Computed values

DFT-r2SCAN predicts that SnB2O3F2 (space group P31m) has a hole effective mass mh* in the (001) plane of 2.6 m₀ and a c-axis hole effective mass of 1.0 m₀. r2SCAN+U gives orthorhombic LiPbMnO4 (space group Imma) a c-axis hole effective mass of 1.6 m₀, a hole effective mass along a of 2.5 m₀ and a m*h,b of 5.3 m₀. r2SCAN+rVV10 gives monoclinic Hg4CdAs2I4 (space group P21) an effective hole mass 8° away from the [101] direction of 1.7 m₀, an effective hole mass 6° away from the [10−1] direction of 2.7 m₀ and a m*h,b of 4.7 m₀. r2SCAN+U predicts that monoclinic Cu2NiO4 (space group C2/c) has a hole eff. mass (8° from a) of 2.7 m₀, a m*h,b of 3.2 m₀ and an effective mass of holes at 8° to the ab-plane normal of 8.1 m₀. DFT-r2SCAN gives Ca3Y3N5 (space group P-1) an effective hole mass 14° away from the [111] direction of 0.57 m₀, a hole mass 24° off the bc-plane normal of 3.8 m₀ and an effective mass of holes in the [01−1] direction of 4.1 m₀. r2SCAN+rVV10 predicts that triclinic C6H15F4NS (space group P-1) has a hole mass 16° off the bc-plane normal of 9.4 m₀, an effective mass of holes at 20° to the c-axis of 27 m₀ and a hole effective mass mh* at 6° from [010] of 39 m₀. DFT-r2SCAN gives monoclinic Rb3VO(CO3)(O2)2 (space group Cm) an effective mass of holes at 13° to the ab-plane normal of 19 m₀ and a m*h,b of 40 m₀. DFT-r2SCAN predicts that trigonal In2SiF6 (space group P-3m1) has a hole effective mass mh* in the (001) plane of 2.2 m₀ and a c-axis hole effective mass of 6.3 m₀. DFT-r2SCAN gives monoclinic In2P2O7 (space group P21/c) a m*h,b of 4.3 m₀, an effective hole mass 3° away from the [10−1] direction of 5.4 m₀ and an effective hole mass 4° away from the [101] direction of 8.9 m₀. r2SCAN+rVV10 gives orthorhombic TlBi3O4Cl2 (space group Amm2) a hole effective mass along a of 1.2 m₀, a m*h,b of 2.1 m₀ and a c-axis hole effective mass of 15 m₀. r2SCAN+rVV10 predicts that orthorhombic CsTmZnS3 (space group Cmcm) has a hole effective mass along a of 0.35 m₀, a c-axis hole effective mass of 2.4 m₀ and a m*h,b of 7.2 m₀. r2SCAN+rVV10 gives rhombohedral LaAgSe2 (space group R-3m) a hole effective mass mh* in the (001) plane of 0.59 m₀ and a c-axis hole effective mass of 0.57 m₀. r2SCAN+rVV10 predicts that monoclinic Na4CaGe2Se6 (space group C2) has a hole mass 2° off the bc-plane normal of 0.91 m₀, a m*h,b of 2.9 m₀ and an effective mass of holes at 2° to the c-axis of 4.8 m₀. r2SCAN+rVV10 predicts that monoclinic Ag3BiCl7 (space group Cm) has a m*h,b of 9.5 m₀. DFT-r2SCAN predicts that monoclinic Tl2PdCr2S6 (space group C2/m) has an effective mass of holes at 3° to the c-axis of 0.36 m₀, a m*h,b of 2.0 m₀ and a hole mass 3° off the bc-plane normal of 2.2 m₀. r2SCAN+rVV10 predicts that orthorhombic Ba2ZnS3 (space group Pnma) has a c-axis hole effective mass of 0.92 m₀, a hole effective mass along a of 1.3 m₀ and a m*h,b of 2.6 m₀. r2SCAN+rVV10 predicts that Y2NBr2Cl (space group C2/m) has a m*h,b of 0.96 m₀. r2SCAN+rVV10 gives triclinic C12H14Br2N2PdS (space group P-1) a hole mass 11° off the bc-plane normal of 19 m₀ and an effective mass of holes at 2° to the c-axis of 34 m₀. DFT-r2SCAN predicts that monoclinic TlSr2NbO6 (space group P21/c) has a hole eff. mass (2° from a) of 1.7 m₀, a m*h,b of 1.8 m₀ and an effective mass of holes at 2° to the ab-plane normal of 3.5 m₀. DFT-r2SCAN predicts that hexagonal RbMgF3 (space group P63/mmc) has a hole effective mass mh* in the (001) plane of 8.4 m₀ and a c-axis hole effective mass of 33 m₀. DFT-r2SCAN predicts that LiAcUO5 (space group C2/c) has a hole mass 3° off the bc-plane normal of 0.95 m₀, a m*h,b of 1.3 m₀ and an effective mass of holes at 3° to the c-axis of 5.9 m₀. r2SCAN+rVV10 gives triclinic C15H15NO6S (space group P-1) an effective mass of holes at 14° to the c-axis of 3.4 m₀, a hole effective mass at 13° from the normal to the ac plane of 4.6 m₀ and a hole eff. mass (9° from a) of 27 m₀. DFT-r2SCAN gives tetragonal potassium niobate a hole effective mass mh* in the (001) plane of 1.1 m₀. r2SCAN+rVV10 gives K3PaSe8 (space group I-42m) a hole effective mass mh* in the (001) plane of 1.4 m₀ and a c-axis hole effective mass of 0.86 m₀.